Computed values

Within rev-vdW-DF2, COOH adsorbed on Mo(110) precovered with 6.2 O per nm² (1.12 nm² cell) is found to have a minimum bond length from adsorbed-species oxygen to surface molybdenum of 2.21 Å, a minimum bond length from adsorbed-species carbon to surface molybdenum of 2.10 Å, a r(O–C) within the adsorbate of 1.32 Å and a r(O–H) within the adsorbate of 0.99 Å. Within rev-vdW-DF2, SiMe3(OEt) adsorbed on bare β-Mo2N(001) (molecularly adsorbed at 0.69 per nm²) (remark: the surface is metastable, as it has a lower form) is found to have a min. d(O–Mo), adsorbate O to surface Mo of 2.35 Å.